First-principles data

crystal  symmetry  case  method  result
CaCd2Zn2Se5  No. 160  -  optB88-vdW  calculated band gap 0.66 eV
In2GaN2As  No. 156  -  PBEsol  average DOS within approximately ±0.2 eV of the Fermi level 0.092 states/eV per atom
TcPd2PtO6  No. 65  -  PBEsol+DMFT  largest paramagnetic-state d-shell local moment at long times 1.724 Bohr magnetons; largest instantaneous d-electron local moment 2.183 Bohr magnetons
CeFeGe3  I4mm  +1% uniaxial strain along [001]  CHGNet 0.3.0 (machine-learned potential)  energy relative to the unstrained structure 0.246 meV per atom; uniaxial stress (tension positive) 0.474 GPa
RuRh4Al5  P4/mmm  -  HSE06  bulk modulus K 219 GPa
LaOBr  P4/nmm  at 1.5 GPa  LDA+SOC  lowest optical phonon frequency at Γ (imaginary shown as negative) 104.8 cm-1
AgPdSn  No. 166  -  PBEsol  ΔHf -0.24 eV/atom
GaAlS2Se  No. 8  -2.4% uniaxial deformation along [010]  r²SCAN  unit-cell parameter a 12.43 angstrom; lattice parameter b 3.658 angstrom; length of lattice vector c 5.531 angstrom; density 3.506 g/cm³; mean nearest-neighbour (NN) spacing 2.256 angstrom; smallest first-neighbour distance of sulfur 2.180 angstrom